First-principles data

r2SCAN predicts that MgPd2Cu (space group I4/mmm) has a density of electronic states g(E) within roughly 0.4 eV on either side of the Fermi level of 0.229 states/eV per atom.